Calculated properties

1. monoclinic HfO2 [P21/c, monoclinic], N-on-O substitution neighboring a S-on-O substitution, net charge -1, at one O lattice position having 3 Hf atoms 2.04 to 2.14 Å away and another having 4 Hf atoms 2.14 to 2.25 Å away: r²SCAN Bader charge of Hf (one atom 3.3 Å from the defect's centre) 2.54 e, Bader charge of Hf (one atom 3.6 Å from the defect's centre) 2.59 e, Bader charge of O (mean over 2 atoms 3.7 Å from the defect's centre, the lower in value of 2 sorts there) -1.35 e, Bader charge of O (one atom 3.7 Å from the defect's centre, the higher in value of 2 sorts there) -1.29 e, Bader charge of O (mean over 3 atoms 3.9 Å from the defect's centre) -1.33 e, Bader charge of O (one atom 5.3 Å from the defect's centre) -1.30 e